## Nb2V2CN3 (P4mm, #99)
HSE06 results
E_f: -0.87 eV per atom

## Sn3Ge3Se2Te4 (Cm, #8)
PBEsol results
average nearest-neighbor distance around Se (CN = 3): 2.860 Å

## cristobalite-type BAsO4 (I-4, #82), +2.4% biaxial strain parallel to (110)
evGW0@r²SCAN results
computed minimum direct energy gap: 8.779 eV

## AlNbTaTi (F-43m, #216), at the lattice parameters of TiTaMoAl
AM05 results
computed energy gap: 0.00 eV